{"formula": "AlRe5WV3", "sg": "I4/mmm, no. 139", "case": "(105) surface", "xc": "LDA", "E_surf [J/m^2]": 3.72}